First-principles data

When Nb3MoS7Se in P3m1, trigonal (ε_biax = +1.5% in the (0001) plane, all other strains zero) is calculated with LDA (remark: doubtful), the density of states within about 0.4 eV of the Fermi level is 0.544 states/eV per atom.
When CoPtAl2 in P2/m, monoclinic (strained +0.75% in shear between [100] and [010]) is calculated with PBE, the density of states within about 0.4 eV of the Fermi level is 0.426 states/eV per atom.